First-principles data

1. Bi5La3O12 (space group I-43m, No. 217): HSE06 calculated direct band gap 4.00 eV, calculated E_gap with SO coupling 3.91 eV, ρ 7.49 g/cm^3, energy relative to competing phases -42 meV/atom